Compound  Case  Method  Remark  net growth per cycle of iridium at a deposition temperature of 300 °C [atoms/nm²]  net growth per cycle of iridium at a deposition temperature of 400 °C [atoms/nm²]
thermally activated ALD of Ir on iridium (111) with an Ir(hexafluoroacetylacetonato)(CO)2 half-cycle followed by the H2O half-cycle  doses: 10 Pa for 2 s then 100 Pa for 10 s, with 5 s purges, hfac: hexafluoroacetylacetonate  a mean-field microkinetic model on rev-vdW-DF2 (worse than guessing on published processes)  this model missed its lab check; the model has no sink for the precursor's carbon, so any that stays limits growth; self-limited growth  2.9  2.8